Calculated properties

Crystal & Case & Theory & Remark & Result \\
\hline
Zr$_{2}$Al$_{2}$O$_{7}$ in non-crystalline form & reaction Zr-O + H2 → Zr-H + H-O of one molecule with one Zr-O bond, at one 2.12 Å bond chosen for a low-lying TS, where the attacked Zr has 6 O neighbors and the leaving O has 2 Al and 1 Zr, at 108° and 130° to the bond & r²SCAN+rVV10 & a learned potential made the glass; rough, as the saddle's unstable mode wasn't resolved; the attacked bond doesn't fully break & zero-point correction to the transition-state energy (relative to the free gas and the empty glass) 0.12 eV \\
Si$_{28}$B$_{6}$P$_{4}$O$_{75}$ model of BPSG with three B and two P for every 14 Si & reaction Si-O + HCl → Si-Cl + H-O of one molecule with one Si-O bond, a single typical 1.6 Å bond between the attacked Si (bound to 4 O) and the leaving O (bound to 2 Si, bond angle 138°) & r²SCAN+rVV10 & the glass is a bond-switching model; rough, as the saddle's unstable mode wasn't resolved; the attacked bond doesn't fully break & zero-point correction to the transition-state energy (relative to the free gas and the empty glass) 0.06 eV \\
GeO$_{2}$ in non-crystalline form & reaction Ge-O + NH3 → Ge-NH2 + H-O of one molecule with one Ge-O bond, representative site, bond 1.76 Å, attacked Ge O-coordinated at 1.76, 1.76, 1.76 and 1.77 Å, leaving O 2×Ge at 126° to the bond & r²SCAN+rVV10 & a learned potential made the glass; the highest of 2 saddles; includes a lasting rearrangement of the glass; a higher saddle may lie on the way & zero-point correction to the transition-state energy (relative to the free gas and the empty glass) 0.02 eV \\
a-BN (sp²) & reaction B-N + HBr → B-Br + H-N of one molecule with one B-N bond, for one representative 1.48 Å B–N bond, attacked B coordinated by 3 N, leaving N by 3 B, at 105° and 108° to the breaking bond & r²SCAN+rVV10 & the glass is a bond-switching model; the highest of 3 saddles; rough, as the saddle's unstable mode wasn't resolved & zero-point correction to the transition-state energy (relative to the free gas and the empty glass) 0.13 eV \\
hydrogenated amorphous silicon (a-Si:H) containing 10% hydrogen (H$_{12}$Si$_{108}$ supercell) & reaction Si-Si + HCl → Si-Cl + H-Si of one molecule with one Si-Si bond, one bond picked for low E$_{TS}$, r = 2.33 Å, attacked Si coordination: 4 Si, leaving Si coordination: 4 Si at 89°/111°/134° to the bond & r²SCAN+rVV10 & a learned potential made the glass; other bonds change too; some cells of the glass have a lower form & zero-point correction to the transition-state energy (relative to the free gas and the empty glass) -0.04 eV \\
SiN:H (Si-rich, amorphous, H content 13 at.%, model Si$_{52}$N$_{56}$H$_{16}$) & reaction Si-N + HCl → Si-Cl + H-N of one molecule with one Si-N bond, one 1.78 Å Si–N linkage selected for low TS energy, attack at the Si center bearing 3 N and 1 Si, leaving N bridging 3 Si at 103° and 113° to the linkage & r²SCAN+rVV10 & the glass is a bond-switching model; the attacked bond doesn't fully break & zero-point correction to the transition-state energy (relative to the free gas and the empty glass) -0.01 eV; zero-point correction to the reaction energy (from the free gas and the empty glass) 0.15 eV \\
amorphous Si$_{3}$N$_{4}$ surface terminated with 4.3 NH$_{2}$ and 4.3 NH per nm² & etch step (*N)2(*NH)Si(NH2) + HF(g) + NH3(g) → (*N)(*NH)SiF(NH2) + *NH + NH3(g) (HF breaking the Si-N back bond (to *N), with NH3 as the proton's relay), Si site, reactant r(Si-N) = 1.71, 1.71, 1.81, 1.85 Å, rupture of the 1.81 Å bond, A$_{cell}$ = 1.16 nm² & r²SCAN+rVV10 & one patch of a glass that a learned potential made; one site of one small amorphous model; the surface is metastable, as it has a lower form & zero-point correction to the transition-state energy (relative to the separated reactants) 0.19 eV \\